With transition-state theory on CCSD(T)//ωB97M-V, we obtain for the gas-phase reaction SeH(OMe) → SeH2 + HCHO (remark: not checked against measurements) a log10 of the HPL rate constant k∞ in s⁻¹ at 200 °C of -14.8, a log10 of the HPL rate constant k∞ in s⁻¹ at 300 °C of -10.0 and a log10 of the HPL rate constant k∞ in s⁻¹ at 400 °C of -6.6.
Calculations on the gas-phase reaction Si(iBu)Cl3 → SiHCl3 + Me2C=CH2 with transition-state theory on ωB97M(2)//PBE0-D3(BJ) (remark: not checked against measurements) yield a log10 of the HPL rate constant k∞ in s⁻¹ at 200 °C of -19.9, a log10 of the HPL rate constant k∞ in s⁻¹ at 300 °C of -14.2 and a log10 of the HPL rate constant k∞ in s⁻¹ at 400 °C of -10.1.